Calculated properties

## Al2 Cu1 Ti1 in Imm2
r2SCAN meta-GGA results
magnetic moment: 0.28 Bohr magnetons per atom

## Cu1 O6 Sn2 Zn1 in R3
vdW-DF-cx results
magnetic moment: 0.10 Bohr magnetons per atom

## Cr3 Mo3 Pb2 in R32
r2SCAN meta-GGA results
remark: doubtful
volume: 16.9 Å³/atom

## Al2 Ba1 Hf1 O6 in P4/mmm
DFT (PBE) results
calculated VBM–CBM gap: 2.11 eV

## CuAgCl2 in P-4m2, at 2 GPa
PBE0 results
calculated VBM–CBM gap: 2.77 eV

## As2 Ga1 In2 Sb1 in I4̄m2
r2SCAN+rVV10 results
remark: doubtful: it includes the strain energy of another functional's geometry
formation energy: -0.26 eV atom⁻¹

## Co4 Fe5 Ni3 Pt2 in P4mm
DFT (PBE) results
density of states within about 0.4 eV of the Fermi energy: 0.989 states/eV per atom
degree of spin polarisation around EF: -58.00 %
largest single-site spin moment (m_max): 2.823 μ_B

## Ga1 Sb2 Sc1 in P3m1
DFT (PBEsol) results
calculated minimum vertical band gap: 0.671 eV

## Ta2NbN3 in P-6m2
DFT (PBE) results
volume: 10.9 Å³/atom

## Co4 Hf1 Nb1 Si4 in Cmmm, +2.4% biaxial strain in the (010) plane
DFT (PBE) results
a: 5.335 Å
lattice constant b: 9.527 Å
c: 5.337 Å
ρ: 7.585 g cm⁻³
average nearest-neighbor distance: 2.379 Å
shortest Hf–X distance (X in the first shell): 2.908 Å

## Ge1 Pt2 Si1 in P2₁/m, +1% biaxial strain in the (001) plane, other dimensions held
AM05 results
density of states within about 0.2 eV of the Fermi energy: 0.253 states/eV per atom
E_strained − E_unstrained: 3.755 meV/atom
average in-plane stress (tensile positive): 3.702 GPa

## Cd1 Cu2 in P6₃/mmc
DFT (PBEsol) results
a: 4.969 Å
c: 15.86 Å
ρ: 9.383 g cm⁻³
average nearest-neighbor distance: 2.585 Å
shortest Cu–X distance (X in the first shell): 2.448 Å
largest Cu–ligand distance in the first coordination shell: 2.899 Å
experiment: a = 5, c = 16.17 Å (MgNi2 type)